Computed values

| Crystal | Symmetry | Case | Theory | Remark | Result |
|---|---|---|---|---|---|
| additional Cl atom in a-Ru₇₂B₂₈ | - | in one cell, at the highest saddle of the easiest endless path, with nearby atoms B 1.82, Ru 2.24, Ru 2.25, Ru 2.30, Ru 2.51, Ru 2.76, Ru 2.79, Ru 2.87 Å away, without zero-point energy | PBEsol on rescaled r2SCAN geometries | not checked against measurements; for H in metallic glasses such barriers are mostly above the measured ones; a learned potential made the glass | activation energy of permeation (per atom, from Cl2 gas) 4.07 eV |
| amorphous InGaZnO4 | - | reaction In-O + HBr → In-Br + H-O of one molecule with one In-O bond, at one 2.09 Å bond picked for a low transition state, with the attacked In bonded to 5 O, and the leaving O to 1 Zn and 2 In at angles of 93° and 132° to the bond | r2SCAN+rVV10 | this method missed its lab check on reaction energies; a learned potential made the glass; other bonds change too; the search is unsure in glasses with a metal; the molecule falls apart with no barrier; includes a lasting rearrangement of the glass | reaction energy (from the free gas and the empty glass, negative if favourable) -0.39 eV |
| β-silicon nitride | #176 | C replacing Si next to Ge replacing Si (CSi–GeSi), net spin 1 μB at charge +1 and 0 μB at charge 0, in a metastable form at charge 0 | HISS | other motions may carry the capture; one vibration describes it poorly; from an extrapolated curve; such barriers missed their lab check, and real ones can be far lower | Marcus capture barrier (electron capture at charge +1) 2.19 eV |
| am-Ga₂O₃ | - | O atom (bonded to 3 Ga; 3.95 Å from the defect) (the lower in coupling of 2 such) at interstitial H (charge +1; as a hydroxyl; nearest metals Ga at 2.4 Å, Ga at 2.5 Å, Ga at 2.7 Å, Ga at 3.0 Å and Ga at 3.5 Å) | LAK on r2SCAN geometries | such values missed their lab check; a learned potential made the glass; includes a lasting rearrangement of the glass; the sign means little, as η is near 1 | quadrupole coupling C_Q of ¹⁷O -4.20 MHz |
| the reaction MoOCl4* → MoCl4* + O* on Mo(110) precovered with 10.7 CO per nm² | - | 1.12 nm² cell | r2SCAN+rVV10//rev-vdW-DF2 | the same calculation in rev-vdW-DF2 missed its lab check on clean surfaces' barriers; a pose with a barely broken bond is lower; an adsorbed state may be short-lived; it may split as it lands; the layer rearranges into a higher form than its reference, and a lower one may exist; only an estimate, as no saddle converged; the top lies below the separated reactants or products | activation barrier from the adsorbed reactant -0.46 eV |
| amorphous In-Ga-O with In:Ga = 1:2 | - | In atom (bonded to 6 O at 2.10 to 2.48 Å), defect-free, quenched sample 7 | HSE06 on r2SCAN geometries | such values missed their lab check, which had only other elements; a learned potential made the glass | quadrupole coupling C_Q of ¹¹⁵In 357 MHz |
| α-alumina | #167 | Na replacing Al (NaAl), charge -1, spin 1/2, about C1 symmetry, nucleus: Al with 6 O at 1.86 to 1.97 Å, 2.92 Å from the atom with the most spin | PBEsol on HSE06 geometries | the isotropic part lacks core polarization | isotropic ²⁷Al hyperfine coupling a -6.46 MHz; axial ²⁷Al hyperfine coupling b (A∥ = a + 2b) 0.54 MHz |
| anatase-phase TiO₂ with 2 Nd substituted for Ti and 1 O atom removed in a cell of 16 formula units | - | lowest arrangement found, stress-free, space group P1, the ideal anatase cell's axes a ≤ b | r2SCAN+rVV10 | not checked against measurements; the anatase cell is partly reconstructed; an anion lies between two sites, so this means little; functionals give different space groups; includes local shifts around the defects | mean polar displacement of Ti along a 0.005 Å; mean polar displacement of Ti along b 0.019 Å; mean polar displacement of Ti along c 0.036 Å |
| reaction of the F⁻ anion with Ti(OH)₃–OTi(OH)₃ (model compound for TiO₂) that cleaves the Ti–O linkage in water | - | 4 further explicit waters, etchant at 1 mol/L, a path on which the metal first binds the new group | r2SCAN-D4/SMD//B3LYP-D4 | this method missed its lab check; the change with temperature is unreliable; the metal has fewer neighbors than in many solids, so may react far more easily than its film; the metal may hold too few waters; ωB97M-V's barriers on metals are below measured ones; forms with a further bridge, which can be much lower, were left out | log10 of the Eyring rate per bond in s⁻¹ (80 °C, 1 mol/L of etchant) 7.0 |
| NiAl (nickel monoaluminide) | #221 | titanium–oxygen pair, where titanium replaces aluminum and oxygen is displaced from the center of a vacant nickel site,, CsCl type structure, 108-site supercell | r2SCAN meta-GGA | - | Ti-O distance (in the most stable configuration found) 1.97 Å |
| bare RuO₂(110) surface | - | ordered monolayer of the carboxylic acid C5H10O2 (R-COOH → RCOO* + H*, R = butyl, H* on a surface anion), 2.55 molecules per nm², 1 per cell | rev-vdW-DF2 | r2SCAN+rVV10's magnetism here may be an artefact; without spin, though the layer may be magnetic | number of gauche bonds in the tails 0 per cell; mean number of bonds to the surface 2 per molecule; mean bond length from the molecule's O to the surface's Ru 2.09 Å |
| A-lanthanum oxide | - | Sn replacing La (SnLa), net spin 0 μB at charge +1 and 1 μB at charge 0, in a metastable form at charge 0 | HISS | one charge is never the lowest (negative U); one vibration describes it poorly; the host also self-traps holes; such barriers missed their lab check, and real ones can be far lower | classical capture barrier from the configuration-coordinate curves (hole capture at charge 0) 1.26 eV |
| the reaction MoF5* + H* → MoF4* + HF* on Si-terminated Mo3Si(110) precovered with 14.8 H per nm² | - | 1.35 nm² cell | rev-vdW-DF2 | this method missed its lab check on clean surfaces' barriers; the layer rearranges into a higher form than its reference, and a lower one may exist; it may split as it lands; only an estimate, as no saddle converged | activation barrier from the separately adsorbed reactants 2.04 eV |
| amorphous In-Ga-O with In:Ga = 3:1 | - | In atom (with a share of the trapped electrons; neighbours O at 2.15, 2.19, 2.23, 2.25 and 2.51 Å; nearest metal Ga at 2.87 Å; 5.15 Å from the defect) at interstitial H (charge -1; as a hydroxyl; nearest metals In at 2.4 Å, In at 2.6 Å, In at 2.8 Å, In at 2.8 Å and In at 3.5 Å) | HSE06 on r2SCAN geometries | such values missed their lab check, which had only other elements; a learned potential made the glass; it may ionize in a larger cell; metals trap two of the electrons, and in HSE06 such forms are almost never as stable as charge +1; includes a lasting rearrangement of the glass | quadrupole coupling C_Q of ¹¹⁵In -228 MHz; field-gradient asymmetry η 0.84 |
| amorphous SiO₂ with a surface OH density of 4.1 nm⁻² | - | band of the Ru-C stretch of CH bonded to two C and Ru (the lower in wavenumber of 2 such; one mode per cell) at the reacting site before the step O-H* + O-Ru(EtCp)* → (O)2Ru* + EtCpH (earlier: Ru(EtCp)(dmpd) binds at O-H and loses dmpd as Hdmpd; dmpd = 2,4-dimethylpentadienyl), 1.5 nm² cell | DFT (PBEsol) | not checked against measurements; one small patch, and a learned potential made the glass | infrared intensity (per cell, field normal to the surface) 0.1 km/mol |
| amorphous Ga-Zn-O with Ga:Zn = 1:1 | - | Zn atom (bonded to 4 O; 3.86 Å from the defect) at interstitial H (charge -1; as H on metal; nearest metals Zn at 1.7 Å, Zn at 1.8 Å, Zn at 2.3 Å, Zn at 2.4 Å and Zn at 2.7 Å) | LAK on r2SCAN geometries | such values missed their lab check; a learned potential made the glass; usually not the lowest form at this charge; includes a lasting rearrangement of the glass | quadrupole coupling C_Q of ⁶⁷Zn -22.8 MHz |